First-principles data

[DFT-HSE06] diamond cubic Si (Fd-3m), Te(Si)–As(Si) (remark: shallow levels aren't counted): most positive stable charge state = 2 e, lower limit of the stable charge-state range = 1 e
[DFT-r2SCAN] SrRu2As2(101) slab (I4/mmm), outermost layer As, subsurface Ru: work function Φ = 4.38 eV
[r²SCAN+rVV10 with HSE06 band edges] ordered AlSb0.5As0.5 (P-4m2), Vac(Al) (remark: further charges may be stable): emission FWHM at 300 K for electron capture in charge state 0 = 0.28 eV
[DFT-r2SCAN] Ba2Cd(HPO4)2(H2PO4)2(011) slab (P2_1/c), outermost layer BaHO2, subsurface HO, from the bulk band edges: IP = 6.92 eV